GLLB-SC gives tetragonal ordered Ge0.5Si2.5N4 (I-4) (biaxially strained by +1% in the (110) plane) (remark: doubtful) a harmonic mean of the directional hole effective masses of 1.312 m_0.